DFT results

1. ilmenite-type ZnSnO3 [R-3]: r2SCAN lowest optical phonon at the zone centre (negative if imaginary) 118.4 cm⁻¹, mean electronic relative permittivity 4.254, long-wavelength refractive index (mean over directions) 2.063, birefringence (extraordinary less ordinary index) -0.071
2. CaSiAs2 [I-42d]: mBEEF hole mass (harmonic mean over directions) 0.356 m_e